Calculations on Sr<sub>3</sub>Ge<sub>2</sub>O<sub>7</sub> [I4/mmm, #139] with r2SCANh, of the electrons alone, at long wavelengths yield a birefringence of 0.008 and a refractive index of 1.933.
With r2SCAN, of the electrons alone, at long wavelengths, we obtain for Hf<sub>15</sub>CaO<sub>31</sub> [P1, #1] a birefringence of 0.066 and a refractive index of 2.103.